First-principles data

According to r2SCAN+rVV10, Rb3VCl5 in Cmcm has a mean atomic volume of 29.8 Å³ per atom.
According to r2SCAN+rVV10, CsCoFeSe3 in Ama2 has an E_form of -0.73 eV per atom.
According to RPBE, LiSc2NbC2 in P63/mmc (compare: elements) has a volume calculated with the RPBE functional of 16.59 Å³ per atom and a ΔE_f (RPBE) of -0.439 eV per atom.
At the r2SCAN+rVV10 level, ordered Rb3I1.5Cl0.5 in R-3c shows a mass per unit volume of 3.12 g/cm3 and a cohesive energy E_c of 2.44 eV per atom.